| Formula | Symmetry | Functional | Calculated band gap [eV] |
|---|---|---|---|
| InSc2Y3N6 | P2/m | LDA | 0.4 |
| TiYF6 | Fm-3m | PBEsol | 0.0 |